Computed values

Mn substituting for C in 3C-carborundum (charge +1, 2 unpaired electrons, Mn relaxed off the site, like an interstitial beside a vacancy, no free-carrier scattering) was studied in HSE06 (partly with r²SCAN force constants) + T-matrix and Boltzmann transport (remark: the same calculation in r2SCAN missed its lab check on dopants that give free carriers; the defect's scattering is probably a little low; leaves out scattering by the defect's spin or reorientation; may not be converged in the phonon mesh; from a small supercell, whose images affect the defect strongly), where its threshold defect concentration (lowering the lattice thermal conductivity at 300 K by 10%) equals 1.7e+18 cm⁻³ and its threshold defect concentration (lowering the lattice thermal conductivity at 300 K by 50%) equals 3.4e+19 cm⁻³.

Within r²SCAN + T-matrix and Boltzmann transport, Ca substituting for Mg in magnesia (neutral) (remark: this method missed its lab check) is found to have a threshold defect concentration (lowering the lattice thermal conductivity at 300 K by 10%) of 8e+19 cm⁻³.

A F interstitial in germanium (charge -1, no free-carrier scattering) was studied in HSE06 (partly with r²SCAN force constants) + T-matrix and Boltzmann transport (remark: the same calculation in r2SCAN missed its lab check on dopants that give free carriers), where its threshold defect concentration (lowering the lattice thermal conductivity at 300 K by 10%) equals 3.8e+19 cm⁻³.

Within HSE06 (partly with r²SCAN force constants) + T-matrix and Boltzmann transport, a C interstitial in elemental silicon (neutral) (remark: the same calculation in r2SCAN missed its lab check; rough, as its electronic state depends on the k-points; rough, as an atom is too loosely held to be harmonic) is found to have a threshold defect concentration (lowering the lattice thermal conductivity at 300 K by 10%) of 2.7e+18 cm⁻³ and a threshold defect concentration (lowering the lattice thermal conductivity at 300 K by 50%) of 5.3e+19 cm⁻³.